Task: estimate the MS0 result for the Hf1 O6 Sc1 Ta1(100) surface [P4_2nm, tetragonal] (9.6 Å film).
Answer: ionization potential 7.95 eV

Task: estimate the GGA-PBEsol result for the B2 DyCd(110) surface (10.5 Å film).
Answer: spin polarisation near the Fermi level -82.44 % and largest single-site spin moment (m_max) 4.594 Bohr magnetons

Q: What does GGA-PBEsol give for Cd6 S1 Se4 Te1 [C2, monoclinic]?
A: The S-wave velocity of the polycrystalline material is 1.660 km s⁻¹ and the Debye temperature from elastic wave velocities is 182.3 K.

Q: What does mBEEF give for a neutral Rb monovacancy in Cs3 Cu2 P2 Rb1 [Pm, monoclinic] (32-atom cell)?
A: The largest single-site spin moment (m_max) is 0.052 Bohr magnetons.

Q: What does DD-r2SCANH give for H substituting for O (site 2 of 3) in Al4CO4 [Cmc21] (1 in 16)?
A: The theoretical largest E_g near the Fermi energy is 4.501 eV, the theoretical HOMO-LUMO energy gap ΔE_HL is 1.764 eV, the total spin magnetic moment of the cell is 1 Bohr magnetons and the largest single-site spin moment (m_max) is 0.090 Bohr magnetons.

Task: estimate the r²SCAN result for La3 Rh1 Sn2 Zn3 [P-62m, hexagonal].
Answer: enthalpy of formation -0.69 eV/atom

Task: estimate the HSEsol result for the Al1 Ni5(010) surface [Pmmn, orthorhombic] (11.1 Å film) (remark: doubtful).
Answer: work function Φ 4.28 eV

Q: What does PBEsol+DMFT give for a neutral Fe vacancy in WMnFe4 [F-43m] (24-atom cell)?
A: The maximum long-time d-shell magnetic moment in the paramagnetic phase is 3.411 Bohr magnetons and the largest instantaneous d-shell moment m_inst is 3.612 Bohr magnetons.

Q: What does PET-OMat-S (machine-learned potential) give for AgCuAu2Sn2 [Cmme]?
A: The bulk modulus B is 85 GPa.

Task: estimate the GGA-PBEsol result for As1 Ga2 In5 Sb6 [Cm, monoclinic].
Answer: shear modulus (VRH average) 22.94 GPa, VRH Young's modulus 58.92 GPa, ν_H 0.284 and Vickers hardness predicted by an empirical model 3.463 GPa

Q: What does HSE06 give for tetragonal Na3SbS4 [P-421c]?
A: The enthalpy of formation is -0.87 eV/atom.

Task: estimate the HSE12s result for the Au2 Mo1 Pd2(10-10) surface [P-3m1, trigonal] (9.7 Å film).
Answer: DOS within ~0.2 eV of E_F 0.439 states/eV per atom

Q: What does MACE-MPA-0 (machine-learned potential) give for Ba1 Nb1 O6 Pb1 Ta1 [I4/mmm, tetragonal]?
A: The enthalpy of formation is -2.56 eV/atom.

Task: estimate the GGA-PBEsol result for Be1 Se4 Zn3 [I-42m, tetragonal].
Answer: theoretical band gap E_g 1.83 eV

Task: estimate the PBEsol+DMFT result for the Au4 Mn3(110) surface [I4/mmm, tetragonal] (4.7 Å film) (remark: not the ground state).
Answer: maximum long-time d-shell magnetic moment in the paramagnetic phase 4.012 Bohr magnetons and largest instantaneous d-shell moment m_inst 4.079 Bohr magnetons

Task: estimate the PET-OMAD-S+D3(BJ) (machine-learned potential) result for In2Ga2TeSe2S [Pm].
Answer: shear modulus (VRH average) 18.98 GPa, VRH Young's modulus 47.92 GPa, Γ-point frequency of the computational cell's topmost phonon branch 298.5 cm⁻¹, In4TeSe2S–Ga4TeSe2S mixing energy (Pm endmembers as reference) 16.17 meV/atom and ν_H 0.263